Compound	Symmetry	Method	Atomic volume [Å^3/atom]
FeGaGe	Fddd, orthorhombic	r2SCAN	14.6
HfNbSi2	P21/c, monoclinic	r2SCAN	16.3
Ag2MgSnSe4	I-42m, tetragonal	r²SCAN+rVV10	27.0
Lu2Fe4GeSiC2	Amm2, orthorhombic	r2SCAN	13.4
ScInSe3	P63mc	r²SCAN+rVV10	26.6
HfMo3O6	R-3, rhombohedral	r2SCAN	13.3
Y2MgPdO5	Pca21, orthorhombic	r2SCAN	12.6
Li5(O2)6	P2/m	r2SCAN	10.0